Computed values

Formula  Case  Theory  Remark  Lower-bound estimate of the decadic logarithm of the uptake-rate ratio of oxidised Cu to SiOCH at 150 °C  Upper bound on log10(r_ox-Cu/r_SiOCH) at 150 °C
Cu2O(100) with 5.6 bridging OH per nm² (a model of copper's native oxide) versus methylated amorphous SiO2 (a model of SiOCH), with 2.8 Si-CH3 and 1.4 OH per nm²  initial uptake of bis(ethylcyclopentadienyl)ruthenium after the inhibitor ethanol (100 Pa; a layer with a one-molecule gap in each cell wherever it stays), precursor at 10 Pa  transition-state theory on HSE06-D3(BJ)//r2SCAN+rVV10 (no better than guessing on published processes)  r2SCAN+rVV10 missed its lab check on sticking probabilities; first steps on ideal surfaces, not a film's selectivity; one patch of a glass that a learned potential made; the limits are for a further step that takes 1 s or no time; the slab may have a lower form; this approach missed its lab check on selectivity; uptake on SiOCH is rough; uptake on oxidised Cu is rough  0.0  3.4